DFT (PBEsol) predicts that Ta3Nb3P2N4 in P1 (remark: doubtful: it includes the strain energy of another functional's geometry) has an energy of mixing from TaNbP2 and TaNbN2 in the C2 structure of 309.0 meV/atom.